the coherent interface of W(001) with TiN(001) (domain-matched at 1:1 surface unit cells, 0° twist, TiN carrying strains of 5.9% and 5.9%) was studied in RPBE (remark: not checked against measurements; an idealized interface; the partner is strained, as a thick film wouldn't be; a lower structure may exist), where its work of cleaving inside the W, leaving its interfacial layer attached equals 7.36 J/m².
the coincidence interface of W(110) with Al-terminated α-Al2O3(0001) (domain-matched at 11:4 surface unit cells, 7.1° twist, Al₂O₃ carrying strains of 3% and -3.4%) was studied in r²SCAN+rVV10 (remark: not checked against measurements; an idealized interface; the partner is strained, as a thick film wouldn't be), where its work of cleaving inside the W, leaving its interfacial layer attached equals 7.54 J/m².